First-principles data

a supported W_3 cluster on bare TiN(111), Ti-terminated (most favorable adsorption geometry found, cluster unreacted with the surface) was studied in r2SCAN+rVV10 (remark: this method missed its lab check; the slab's magnetism may be an artefact), where its ΔE per atom relative to bulk metal equals 1.88 eV and its cluster binding energy per atom with respect to atoms in vacuum (> 0 if bound) equals 6.47 eV.

Within rev-vdW-DF2, a 4-atom molybdenum cluster supported on hydroxylated α-Al2O3(0001) bearing 15.3 bridging OH per square nanometre (most favorable adsorption geometry found, cluster unreacted with the surface) (remark: the same calculation in r2SCAN+rVV10 missed its lab check) is found to have a ΔE per atom relative to bulk metal of 3.35 eV, a cluster binding energy per atom with respect to atoms in vacuum (> 0 if bound) of 3.41 eV and a ΔE of fission into supported clusters of size 2 and 2 of 2.22 eV.

Within DFT-PBEsol, Mo3 cluster on freestanding monolayer MoS2 with one in 16 top S atoms missing (most favorable adsorption geometry found, cluster unreacted with the surface) (remark: the same calculation in r2SCAN+rVV10 missed its lab check; rests on an intact structure that is metastable against reacting with the surface; the flat form isn't level) is found to have a ΔE per atom relative to bulk metal of 2.50 eV and a cluster binding energy per atom with respect to atoms in vacuum (> 0 if bound) of 4.62 eV.

a 4-atom Cu cluster on the bare InP(110) surface (most favorable adsorption geometry found, cluster unreacted with the surface) was studied in rev-vdW-DF2 (remark: the same calculation in r2SCAN+rVV10 missed its lab check; an atom lies within the surface; rests on an intact structure that is metastable against reacting with the surface), where its ΔE per atom relative to bulk metal equals 0.71 eV, its cluster binding energy per atom with respect to atoms in vacuum (> 0 if bound) equals 2.89 eV and its ΔE of fission into supported clusters of size 2 and 2 equals 0.27 eV.

a 4-atom Rh cluster on α-cristobalite SiO2(101) with 4.9 Si-CH3 per nm² (lowest form found, unreacted with the surface) was studied in r2SCAN+rVV10 (remark: this method missed its lab check; rests on an intact structure that is metastable against reacting with the surface), where its ΔE per atom relative to bulk metal equals 2.99 eV, its cluster binding energy per atom with respect to atoms in vacuum (> 0 if bound) equals 2.80 eV and its ΔE of fission into supported clusters of size 2 and 2 equals 3.54 eV.

Within rev-vdW-DF2, a 2-atom Ag cluster on the bare, p(2×2)-reconstructed Ge(100) surface with buckled dimers (most favorable adsorption geometry found, cluster unreacted with the surface) (remark: the same calculation in r2SCAN+rVV10 missed its lab check) is found to have a ΔE per atom relative to bulk metal of 0.55 eV and a cluster binding energy per atom with respect to atoms in vacuum (> 0 if bound) of 2.22 eV.

Within r2SCAN+rVV10, Ru3/Pt(111) (most favorable adsorption geometry found, cluster unreacted with the surface) (remark: this method missed its lab check; the program warned about an electronic state; its magnetic state differs between methods) is found to have a ΔE per atom relative to bulk metal of 1.51 eV and a cluster binding energy per atom with respect to atoms in vacuum (> 0 if bound) of 5.16 eV.

Within r2SCAN+rVV10, a 2-atom Co cluster on Co(0001) (lowest form found, unreacted with the surface) (remark: this method missed its lab check; the reference is hcp Co, though this method puts fcc lower) is found to have a ΔE per atom relative to bulk metal of 0.87 eV.

Within DFT-PBEsol, Cu5 cluster on H-terminated Si(111) (one H per top Si atom) (most favorable adsorption geometry found, cluster unreacted with the surface) (remark: the same calculation in r2SCAN+rVV10 missed its lab check; a larger cell may hold a lower, longer shape; rests on an intact structure that is metastable against reacting with the surface) is found to have a ΔE per atom relative to bulk metal of 1.37 eV, a cluster binding energy per atom with respect to atoms in vacuum (> 0 if bound) of 2.71 eV and a ΔE of fission into supported clusters of size 3 and 2 of 1.71 eV.

Within r2SCAN+rVV10, a 2-atom Ru cluster on bare monoclinic ZrO2(-111) (lowest form found, unreacted with the surface) (remark: this method missed its lab check) is found to have a ΔE per atom relative to bulk metal of 3.24 eV and a cluster binding energy per atom with respect to atoms in vacuum (> 0 if bound) of 3.43 eV.

a 2-atom Mo cluster on bare Si0.5Ge0.5(100), with buckled dimers (p(2×2)) (most favorable adsorption geometry found, cluster unreacted with the surface) was studied in r2SCAN+rVV10 (remark: this method missed its lab check; an atom lies within the surface; rests on an intact structure that is metastable against reacting with the surface), where its ΔE per atom relative to bulk metal equals 1.66 eV and its cluster binding energy per atom with respect to atoms in vacuum (> 0 if bound) equals 4.33 eV.

Rh_4 supported on β-Si3N4 (10-10) with 4.5 NH2 per nm² and 4.5 NH per nm² (most favorable adsorption geometry found, cluster unreacted with the surface) was studied in rev-vdW-DF2 (remark: the same calculation in r2SCAN+rVV10 missed its lab check; may include a change of the surface itself; an atom lies within the surface), where its ΔE per atom relative to bulk metal equals 2.38 eV, its cluster binding energy per atom with respect to atoms in vacuum (> 0 if bound) equals 3.73 eV and its ΔE of fission into supported clusters of size 2 and 2 equals 3.32 eV.

Within r2SCAN+rVV10, Co3/Ru(0001) (most favorable adsorption geometry found, cluster unreacted with the surface) (remark: this method missed its lab check; the reference is hcp Co, though this method puts fcc lower) is found to have a ΔE per atom relative to bulk metal of 0.61 eV.

a 5-atom Ir cluster on the bare RuO2(110) surface (most favorable adsorption geometry found, cluster unreacted with the surface) was studied in r2SCAN+rVV10 (remark: this method missed its lab check; the slab's magnetism may be an artefact), where its ΔE per atom relative to bulk metal equals 1.79 eV and its cluster binding energy per atom with respect to atoms in vacuum (> 0 if bound) equals 5.78 eV.

Within RPBE, 5-atom Pd cluster on the unpassivated (001) surface of β-Mo2N-type tetragonal W2N (most favorable adsorption geometry found, cluster unreacted with the surface) (remark: the same calculation in r2SCAN+rVV10 missed its lab check; this method wrongly makes the bulk metal magnetic; the surface is metastable, as it has a lower form) is found to have a ΔE per atom relative to bulk metal of -0.52 eV.

Within r2SCAN+rVV10, a supported Pd_6 cluster on a graphene sheet (most favorable adsorption geometry found, cluster unreacted with the surface) (remark: this method missed its lab check; this method wrongly makes the bulk metal magnetic) is found to have a ΔE per atom relative to bulk metal of 1.88 eV.

the Au_n cluster (n = 3) adsorbed on a 1T-phase HfS2 monolayer (most favorable adsorption geometry found, cluster unreacted with the surface) was studied in r2SCAN+rVV10 (remark: this method missed its lab check), where its ΔE per atom relative to bulk metal equals 1.58 eV and its cluster binding energy per atom with respect to atoms in vacuum (> 0 if bound) equals 2.24 eV.

Within r2SCAN+rVV10, a 6-atom ruthenium cluster supported on bare β-Mo2N(001) (most favorable adsorption geometry found, cluster unreacted with the surface) (remark: this method missed its lab check; a larger cell may hold a lower, longer shape; the slab's magnetism may be an artefact) is found to have a ΔE per atom relative to bulk metal of 1.24 eV and a cluster binding energy per atom with respect to atoms in vacuum (> 0 if bound) of 5.43 eV.

Within r2SCAN+rVV10, a 2-atom Pd cluster on the bare GaN(10-10) surface (most favorable adsorption geometry found, cluster unreacted with the surface) (remark: this method missed its lab check; this method wrongly makes the bulk metal magnetic) is found to have a ΔE per atom relative to bulk metal of 1.30 eV.

the W_n cluster (n = 6) adsorbed on a 1T-phase PtSe2 monolayer (most favorable adsorption geometry found, cluster unreacted with the surface) was studied in rev-vdW-DF2 (remark: the same calculation in r2SCAN+rVV10 missed its lab check; a larger cell may hold a lower, longer shape; rests on an intact structure that is metastable against reacting with the surface), where its ΔE per atom relative to bulk metal equals 2.82 eV, its cluster binding energy per atom with respect to atoms in vacuum (> 0 if bound) equals 5.91 eV, its ΔE of fission into supported clusters of size 4 and 2 equals 5.88 eV and its ΔE of fission into supported clusters of size 3 and 3 equals 5.50 eV.

W_6 cluster on the clean m-HfO2(-111) surface (most favorable adsorption geometry found, cluster unreacted with the surface) was studied in DFT-PBEsol (remark: the same calculation in r2SCAN+rVV10 missed its lab check), where its ΔE per atom relative to bulk metal equals 2.81 eV and its cluster binding energy per atom with respect to atoms in vacuum (> 0 if bound) equals 6.33 eV.

Within rev-vdW-DF2, Ta4 cluster adsorbed on monolayer WSe2 (most favorable adsorption geometry found, cluster unreacted with the surface) (remark: the same calculation in r2SCAN+rVV10 missed its lab check) is found to have a ΔE per atom relative to bulk metal of 3.26 eV and a cluster binding energy per atom with respect to atoms in vacuum (> 0 if bound) of 5.00 eV.